First-principles data

We ran HSEsol on the (100) surface of Ca2PdH4 (space group I4/mmm) (3.5 Å film) and found that its theoretical band gap Eg is 1.79 eV.

When Y₇LuC₃N (space group R3m) is calculated with r2SCAN+SOC (remark: doubtful: it includes the strain energy of another functional's geometry), the mixing energy relative to Y₈C₃N and Lu₈C₃N in the R3̄m structure is 0.242 meV atom⁻¹.